formula & space group & theory & real part ε_1 of the complex permittivity for 633 nm light & ε_2 at 633 nm \\
\hline
Al12GaZn6 & #148 & r2SCAN & -40 & 39 \\